BeO₄Zn₃ [I4̄2m], V(Zn)⁰ defect (site 1 of 2), vs. pure elements, 32 atoms/cell | SevenNet-0 (machine-learned potential) | formation energy 4.9 eV
bismuth oxysulphide(101) surface [I4/mmm], 7.4 Å thick film | HSE06@PBE | calculated band gap 2.8 eV
AsGaInSb(112̄0) surface [P3m1], 6.5 Å thick film | vdW-DF-cx | electron affinity 4.2 eV
L11 PdPt [R3̄m], Pb(Pt) defect, on 1 of 16 sublattice sites | DFT-PBE | substitution energy -0.2 eV
Ba₂MnSb₄Ti [I4̄m2] | PET-OMat-S (machine-learned potential) | volume 31 Å³/atom
Al3GaO6 [R3] | PBEsol+D3(BJ) (remark: doubtful: it includes the strain energy of another functional's geometry) | energy of mixing from Al2O3 and Ga2O3 in the R-3c structure 5.005 meV/atom
Pd₅Sr [P6/mmm], La(Sr) defect, on 1 of 6 sublattice sites | DFT (r2SCAN) | lattice constant a 5.406 Å | lattice constant c 4.411 Å | mean distance from the doped site to its 18 nearest neighbours 3.340 Å | change in volume per atom -0.129 %
AlAsInP [P3m1] | DFT (r2SCAN) | calculated widest gap near the Fermi level 1.249 eV | calculated gap between filled and empty levels 1.249 eV
Pt₂Si₃(0001) surface [P6₃/mmc], 12.1 Å thick film | DFT-PBE | surface energy 1.1 J/m2
MnSe₃Ti [P1] | DFT (LDA) | density of states within about 0.4 eV of the Fermi level 0.599 states/eV per atom | largest spin moment on one atom 4.122 μB
BiPd₂Sb [P6̄m2], Sbᵢ⁰ defect, vs. pure elements, 32 atoms/cell | PET-OMat-S (machine-learned potential) | formation energy 1.4 eV
vanadium(IV) oxide, (100) surface slab, approximately 9 Å thick | optB86b-vdW | magnetic moment 0.3 μB/atom
Al₈As₇Sb [Pm], Hᵢ⁰ defect, vs. pure elements, 32 atoms/cell | DFT (r2SCAN) | formation energy 2.0 eV
GeMn₃ [Pm3̄m] | DFT (LDA) | calculated band gap 0.0 eV [expt.: GeMn3 (phase not stated): band gap = 0 eV (a metal, no gap)]
zinc tin trioxide [C2/m] | DFT-PBEsol | shear modulus (Hill average) 46.06 GPa | Young's modulus (Hill average) 123.5 GPa
plumbous bromide [Pnma] | DFT (LDA) | volume 33 Å³/atom
ZnIn2S4 [I41/amd], neutral Zn-on-In antisite, 28-atom cell | LAK | net spin moment of the cell 1 μB | largest spin moment on one atom 0.090 μB
Hf2Ta2VC5 [R3m] | WC | density of states within about 0.4 eV of the Fermi level 0.320 states/eV per atom
CoFe₂MnNi₂Pt₂ [C2/m] | RPBE (remark: doubtful) | magnetic moment 1.6 μB/atom
A15 Nb3Al [Pm-3n], Mg substituting for Al, 25% Mg | DFT-PBEsol | density of states within about 0.4 eV of the Fermi level 1.265 states/eV per atom
copper germanium selenide(010) surface [Cc], 17.6 Å thick film | DFT (r2SCAN) | ionization potential 5.0 eV
alpha-quartz beryllium difluoride(0001) surface [P3₁21], 8.7 Å thick film | DFT-PBEsol | calculated band gap 7.0 eV
PtS₃Se₃Sn₂ [Cm], atomically thin sheet, 1L nanosheet | rVV10 (remark: doubtful) | ionization potential 5.9 eV
AgAl₂CuS₄ [I4̄] | DFT (LDA) | bulk modulus 88 GPa